Task: estimate the DD-RSH-CAM result for the point defect Oᵢ in Al₂SbAs (P4̄m2, no. 115) (an ordered alloy) (remark: a lower state may be missing; spin-orbit coupling matters here, and is left out; this method missed its lab check).
Answer: (-1/-2) charge transition level above the VBM 0.92 eV and (-1/-2) charge transition level below the CBM 0.50 eV

Task: estimate the G₀W₀@r2SCAN + r2SCAN relaxation energies result for the point defect Ir(Sc) in Al₇ScN₈ (Cm, no. 8) (an ordered alloy) (remark: spin-orbit coupling matters here, and is left out; less sure for a partly filled d or f shell; a charge may not be stable; an unsure finite-size correction; the carriers may be the host's own; the host's gap may be too narrow; not converged with the cell's size; not checked against measurements).
Answer: (+3/+2) charge transition level above the VBM 0.08 eV

Q: What does DD-r2SCAN give for the point defect C(La) in A-type lanthanum oxide (net spin 1 μB at charge -2 and 2 μB at charge -3, in a metastable form at charge -3) (remark: it has rearranged away from the named sites; one charge is never the lowest (negative U); the same atoms are lower as another defect; the host itself traps this carrier about as well)?
A: The (-2/-3) charge transition level above the VBM is 5.40 eV and the (-2/-3) charge transition level below the CBM is 0.63 eV.

Task: estimate the DFT-HSE06 result for an extra Fe atom at an interstitial site inside free-standing monolayer InSe (remark: its charges may be different centres; such values missed their lab check).
Answer: (+2/+1) charge transition level above the VBM -0.03 eV, (+2/+1) charge transition level below the CBM 2.30 eV and vacuum-aligned ε(+2/+1) -6.46 eV

Task: estimate the r2SCAN+rVV10 on r2SCAN geometries result for amorphous AlN with one added Sb atom (mean over cells' lowest sites) (remark: not checked against measurements; a learned potential made the glass).
Answer: (+3/+2) charge transition level above the VBM 0.06 eV and (+2/+1) charge transition level above the VBM 0.37 eV

Task: estimate the DFT-HSE06 result for the point defect Crᵢ in low quartz (silica) (remark: a lower state may be missing; less sure for a partly filled d or f shell; the host's gap may be too narrow; the guest may have taken a host atom's site; this method missed its lab check).
Answer: (0/-2) charge transition level above the VBM 7.03 eV and (0/-2) charge transition level below the CBM 0.79 eV

Q: What does DFT-HSE06 give for the point defect F(P) in AlInP₂ (P4̄m2, no. 115)?
A: The (+2/0) charge transition level above the VBM is 0.70 eV and the (+2/0) charge transition level below the CBM is 1.56 eV.

Task: estimate the rev-vdW-DF2 result for OH on Sb's site in free-standing monolayer antimonene (buckled honeycomb) (remark: such values missed their lab check).
Answer: (+1/0) charge transition level above the VBM -0.33 eV, (+1/0) charge transition level below the CBM 1.55 eV, vacuum-aligned ε(+1/0) -5.29 eV, (0/-1) charge transition level above the VBM 1.19 eV, (0/-1) charge transition level below the CBM 0.03 eV and vacuum-aligned ε(0/-1) -3.76 eV

Task: estimate the DD-r2SCAN result for the Vac(O)–Vac(O) complex in sapphire (alumina) (net spin 1 μB at charge +3 and 0 μB at charge +2) (remark: one charge is never the lowest (negative U); the pair isn't bound at some charges).
Answer: (+3/+2) charge transition level above the VBM 3.89 eV and (+3/+2) charge transition level below the CBM 6.26 eV

Task: estimate the r2SCAN with HSE06 band edges result for interstitial Fe in Al7BN8 (Cm) (an ordered alloy) (remark: a lower state may be missing; less sure for a partly filled d or f shell; the host's gap may be too narrow).
Answer: (-1/-2) charge transition level above the VBM 4.49 eV and (-1/-2) charge transition level below the CBM 0.59 eV

Q: What does DFT-HSE06 give for the point defect Zn(Si) in zinc blende silicon carbide (net spin 3 μB at charge +1 and 2 μB at charge 0)?
A: The (+1/0) charge transition level above the VBM is 0.35 eV and the (+1/0) charge transition level below the CBM is 1.88 eV.

Q: What does DFT-HSE06 give for the N(O)–Si(Hf) complex in zircon-type hafnium silicate (in its lowest form at each charge) (remark: not checked against measurements)?
A: The (0/-1) charge transition level above the VBM is 2.49 eV, the pressure coefficient of the (0/-1) transition level relative to the valence band maximum is 35 meV/GPa and the pressure coefficient of EC − ε(0/-1) is -11 meV/GPa.

Q: What does DD-PBE0 on r2SCAN geometries give for an extra Rh atom in amorphous GeS2 (mean over cells' lowest sites) (remark: not checked against measurements; a learned potential made the glass; the guest binds to a flaw of the glass in some cells; charge or spin leaves the guest in some cells; an electronic state is unsure)?
A: The (+3/+1) charge transition level above the VBM is 0.05 eV.

Task: estimate the DD-RSH-CAM result for the point defect Br(O) in α-quartz germanium dioxide (P3₁21, no. 152) (remark: the carriers may be the host's own; a charge may not be stable; the host's gap may be too wide; this method missed its lab check).
Answer: (+3/+1) charge transition level above the VBM 2.21 eV and (+3/+1) charge transition level below the CBM 6.17 eV

Q: What does DFT-r2SCAN give for the La(Zr)–Ti(Hf) complex in HfZrO₄ (HZO) (Pc, no. 7) (an ordered alloy, in its lowest form at each charge) (remark: the pair may not be bound; not checked against measurements)?
A: The (-2/-3) charge transition level above the VBM is 4.42 eV, the pressure coefficient of the (-2/-3) transition level relative to the valence band maximum is 24 meV/GPa and the pressure coefficient of EC − ε(-2/-3) is -11 meV/GPa.

Task: estimate the DD-r2SCAN result for B on Ga's site next to Fe on Ga's site in wurtzite GaN (P63mc) (in its lowest form at each charge) (remark: not checked against measurements).
Answer: (+1/0) charge transition level above the VBM 0.49 eV, pressure coefficient of the (+1/0) transition level relative to the valence band maximum -36 meV/GPa and pressure coefficient of EC − ε(+1/0) 74 meV/GPa